Computed values

formula & case & theory & onsite force constant Φ$_{ii}$ of the boron atom along any direction [eV/Å²] \\
\hline
zinc-blende aluminum phosphide & Al-site B, zero net charge & HSE06 & 11.6 \\